First-principles data

TiCoRhSi (Cmmm, #65), at 5 gigapascals / GGA-PBEsol / density of states within about 0.4 eV of the Fermi level: 0.642 states/eV per atom
NbMoSe4 (R3m), at 4 GPa / rev-vdW-DF2 / density of states within about 0.4 eV of the Fermi level: 0.386 states/eV per atom
SbMnSe5 (P21/m) / r2SCAN+rVV10 / density of states within about 0.4 eV of the Fermi level: 0.361 states/eV per atom / spin polarisation near the Fermi level: 20.59 % / largest spin moment on one atom: 3.589 μB
Ta2Pd2GeSi (Pmc2_1, #26) / vdW-DF3-opt1 / density of states within about 0.4 eV of the Fermi level: 0.529 states/eV per atom
Ba2MnSe4 (Fmmm, #69), uniaxial strain ε = -1% along [100] / GGA-PBEsol (remark: not the ground state; doubtful: the average over energy may be far from the value at the Fermi level itself, and can even change the other way) / density of states within about 0.4 eV of the Fermi level: 0.594 states/eV per atom
NbSn3S2Se6 (P2/m, #10), uniaxial strain ε = -0.5% along [001] / DFT-LDA / density of states within about 0.4 eV of the Fermi level: 0.285 states/eV per atom
AgCuSnTe3 (P2_1/m, #11), uniaxial ε_[100] = +1.6%, ε⊥ = 0 / GGA-PBEsol / density of states within about 0.4 eV of the Fermi level: 0.447 states/eV per atom / energy relative to the unstrained cell: 1.292 meV/atom / uniaxial stress, positive in tension: 1.118 GPa
Hf3Ta2WN6 (P3m1), +3% uniaxial strain along [11-20] / r2SCAN-L / density of states within about 0.4 eV of the Fermi level: 0.337 states/eV per atom
Nb2Sn3Se10 (C2/m), on the lattice of Nb2Sn3S10 / mBEEF / density of states within about 0.4 eV of the Fermi level: 0.300 states/eV per atom
Zr7TaSi8 (Cm, #8) / TM / density of states within about 0.4 eV of the Fermi level: 0.348 states/eV per atom
W3NbSe8 (P-6m2) / r2SCAN+D3(BJ) / density of states within about 0.4 eV of the Fermi level: 0.225 states/eV per atom
La3Pd4Ag4 (Immm, #71) / HSE / density of states within about 0.4 eV of the Fermi level: 0.410 states/eV per atom
SrCd6Zn4 (P-6m2) / r²SCAN / density of states within about 0.4 eV of the Fermi level: 0.278 states/eV per atom
Magnéli phase V8O15, uniaxial strain ε = +0.75% along [010] / r2SCAN+D3(BJ) / density of states within about 0.4 eV of the Fermi level: 0.400 states/eV per atom / spin polarisation near the Fermi level: 99.82 % / largest spin moment on one atom: 1.209 μB
ScICl (P1), Cm order / r2SCAN+D3(BJ) / density of states within about 0.4 eV of the Fermi level: 0.648 states/eV per atom
Pt3Cu2Al (Cmmm) / optB88-vdW / density of states within about 0.4 eV of the Fermi level: 0.360 states/eV per atom
Sc3Ag3VTe8 (R-3m, #166), at 6 gigapascals / N12 / density of states within about 0.4 eV of the Fermi level: 0.397 states/eV per atom / spin polarisation near the Fermi level: 40.62 % / largest spin moment on one atom: 1.550 μB
RuPtAl2 (P4/mmm, #123), P4/mmm ordered phase, 67% dissimilar pairs / GGA-PBEsol / density of states within about 0.4 eV of the Fermi level: 0.200 states/eV per atom
Mg4Sc6HfZr (I4/mmm, #139), +2% (001) biaxial strain, out-of-plane dimension fixed / HISS / density of states within about 0.4 eV of the Fermi level: 0.698 states/eV per atom / energy relative to the unstrained cell: 7.542 meV/atom / mean in-plane stress, positive in tension: 2.402 GPa
Pt3ZrTeSe7 (P3m1, #156), at 1.5 gigapascals / HSE06+D3(BJ) / density of states within about 0.4 eV of the Fermi level: 0.182 states/eV per atom
Hf4WSe5Te5 (P3m1) / rev-vdW-DF2 (remark: doubtful: the average over energy may be far from the value at the Fermi level itself, and can even change the other way) / density of states within about 0.4 eV of the Fermi level: 0.352 states/eV per atom
Pd3NiSn2Sb6 (R-3, #148), under biaxial strain of +1.5% in the (10-10) plane / BEEF-vdW / density of states within about 0.4 eV of the Fermi level: 0.439 states/eV per atom
Fe2Ga2O5 (P-3m1, #164), NM calculation / DFT-LDA / density of states within about 0.4 eV of the Fermi level: 1.138 states/eV per atom
LaCuSb2O7Cl (P4/mmm, #123), at 12 gigapascals / WC (remark: doubtful: the average over energy may be far from the value at the Fermi level itself, and can even change the other way) / density of states within about 0.4 eV of the Fermi level: 0.256 states/eV per atom
Zr3VSe8 (R-3m) / DFT-LDA / density of states within about 0.4 eV of the Fermi level: 0.421 states/eV per atom / spin polarisation near the Fermi level: 57.02 % / largest spin moment on one atom: 1.124 μB
HfZrSn2As2 (P4mm, #99) / GGA-PBEsol / density of states within about 0.4 eV of the Fermi level: 0.433 states/eV per atom
ZrCoGe (Pnma) / AM05 / density of states within about 0.4 eV of the Fermi level: 0.727 states/eV per atom
Y6N5F (C2/m), +2% biaxial strain in the (001) plane, other dimensions held / GGA-PBEsol / density of states within about 0.4 eV of the Fermi level: 0.213 states/eV per atom / energy relative to the unstrained cell: 12.25 meV/atom / mean in-plane stress, positive in tension: 6.734 GPa
Ag5Al6 (Immm) / r²SCAN / density of states within about 0.4 eV of the Fermi level: 0.306 states/eV per atom
CsLiAgF6 (P-31c, #163) / r²SCAN (remark: doubtful: the average over energy may be far from the value at the Fermi level itself, and can even change the other way) / density of states within about 0.4 eV of the Fermi level: 0.603 states/eV per atom
CuMoSe4 (P-1, #2), P-1 ordered phase, 67% dissimilar pairs / r²SCAN (remark: doubtful: a label or description may not fit the structure that was computed) / density of states within about 0.4 eV of the Fermi level: 0.549 states/eV per atom / energy relative to the P-1 order with 0% unlike pairs: 34.51 meV/atom
Ti2Cr2AlC3 (P63/mmc) / EV93 / density of states within about 0.4 eV of the Fermi level: 0.495 states/eV per atom / spin polarisation near the Fermi level: 29.61 % / largest spin moment on one atom: 1.184 μB